r2SCAN gives a (311)-oriented As₆Be₄Ge₅Po surface (No. 216) a surface energy of 0.9 J/m².

PBEsol gives a (112̄) slab of manganese boride (Mn₂B₅) (No. 12) (ISPIN = 1) a surface energy of 2.7 J/m².

r2SCAN gives a (130)-oriented O₂Sb surface (No. 5) (remark: may be polar) a surface energy of 0.5 J/m².

r2SCAN predicts that a (0001)-oriented AsC₂Cr₄Ga surface (No. 194) has a surface energy of 1.1 J/m².

r2SCAN+rVV10 predicts that a (101̄3) slab of mercury iodide (HgI₂) (No. 164) (remark: perhaps lowered by a distortion) has a surface energy of 0.2 J/m².

r2SCAN gives a (311) slab of lead aluminum osmium oxide (Pb₂AlOsO₆) (No. 225) a surface energy of 1.0 J/m².

r2SCAN+U gives the (10-12) surface of MnO (P63/mmc) a surface energy of 1.2 J/m².

r2SCAN predicts that a (110) slab of FeGa intermetallic (No. 123) has a surface energy of 1.1 J/m².